Cu5O9Pt4 (space group I-42m, No. 121) by r2SCAN+U -> maximum local moment m_max 0.64 μ_B, Js 0.00 T, energy of the lowest non-ferromagnetic order relative to the ferromagnetic state -26 meV per magnetic atom
MnRhSn (space group P6_3/mmc, No. 194) by DFT (r2SCAN) (remark: the magnetic order is undecided) -> maximum local moment m_max 4.04 μ_B, Js 0.96 T, abs(P(EF)) 3 %, energy of the lowest non-ferromagnetic order relative to the ferromagnetic state 1 meV per magnetic atom
Co2AlB2 (space group Cmmm) by DFT (r2SCAN) -> maximum local moment m_max 0.55 μ_B, Js 0.00 T, abs(P(EF)) 0.00 %, energy of the lowest non-ferromagnetic order relative to the ferromagnetic state -7 meV per magnetic atom
MoSi2-type Al2Fe (space group I4/mmm, No. 139) by DFT (r2SCAN) -> maximum local moment m_max 0.91 μ_B, Js 0.00 T, abs(P(EF)) 0.00 %, energy of the lowest non-ferromagnetic order relative to the ferromagnetic state -17 meV per magnetic atom
Fe3O6Ru (space group R3, No. 146) by DFT (r2SCAN) -> maximum local moment m_max 3.67 μ_B, Js 0.46 T, energy of the lowest non-ferromagnetic order relative to the ferromagnetic state -209 meV per magnetic atom
Mg3S4V (space group P6_3/mmc, No. 194) by r2SCAN+rVV10 -> maximum local moment m_max 2.30 μ_B, Js 0.00 T, energy of the lowest non-ferromagnetic order relative to the ferromagnetic state -223 meV per magnetic atom
Cu2O11Ta3Ti (space group Cc, No. 9) by r2SCAN+U (remark: the magnetic order is undecided) -> maximum local moment m_max 0.62 μ_B, Js 0.06 T, energy of the lowest non-ferromagnetic order relative to the ferromagnetic state -1 meV per magnetic atom
Al7Mg5O16 (space group P2/m, No. 10) by DFT (r2SCAN) (remark: the magnetic order is undecided) -> maximum local moment m_max 0.14 μ_B, Js 0.04 T, abs(P(EF)) 99 %
NaO6VWY (space group P2_1, No. 4) by r2SCAN+U -> maximum local moment m_max 2.03 μ_B, Js 0.00 T, energy of the lowest non-ferromagnetic order relative to the ferromagnetic state -16 meV per magnetic atom
B5Co3Ru (space group I4_1/amd, No. 141) by DFT (r2SCAN) (remark: the magnetic order is undecided) -> maximum local moment m_max 0.43 μ_B, Js 0.00 T, abs(P(EF)) 0.00 %, energy of the lowest non-ferromagnetic order relative to the ferromagnetic state -3 meV per magnetic atom
O4Ti3 (space group P2_1/c, No. 14) by r2SCAN+U -> maximum local moment m_max 1.21 μ_B, Js 0.00 T, energy of the lowest non-ferromagnetic order relative to the ferromagnetic state -107 meV per magnetic atom
Si2TaV5 (space group P-4m2, No. 115) by DFT (r2SCAN) -> maximum local moment m_max 0.24 μ_B, Js 0.17 T, abs(P(EF)) 36 %, energy of the lowest non-ferromagnetic order relative to the ferromagnetic state 5 meV per magnetic atom
AgCrF3O3V (space group Pnma, No. 62) by r2SCAN+U -> maximum local moment m_max 2.37 μ_B, Js 0.00 T, energy of the lowest non-ferromagnetic order relative to the ferromagnetic state -3.7 meV per magnetic atom
La2MnPbS5 (space group I4/mcm, No. 140) by DFT (r2SCAN) -> maximum local moment m_max 3.96 μ_B, Js 0.00 T, energy of the lowest non-ferromagnetic order relative to the ferromagnetic state -26.5 meV per magnetic atom
MnPt2Si2Ti (space group Pmn2_1, No. 31) by DFT (r2SCAN) -> maximum local moment m_max 3.79 μ_B, Js 0.43 T, abs(P(EF)) 22 %, energy of the lowest non-ferromagnetic order relative to the ferromagnetic state 16 meV per magnetic atom
Gd2O7Po2 (space group Fd-3m, No. 227) by DFT (r2SCAN) (remark: the magnetic order is undecided) -> maximum local moment m_max 6.88 μ_B, Js 0.00 T, energy of the lowest non-ferromagnetic order relative to the ferromagnetic state -2 meV per magnetic atom